VSn2 [P6222], (0001) surface, 7.3 Å film; PBEsol+DMFT; largest paramagnetic-state d-shell local moment at long times 2.937 μB; largest unscreened (instantaneous) d-shell local moment 3.269 μB
iron tantalum sulfide FeTa2S6 [#12], 2D slab, 2 layers; PBEsol+DMFT; largest paramagnetic-state d-shell local moment at long times 2.114 μB; largest unscreened (instantaneous) d-shell local moment 2.397 μB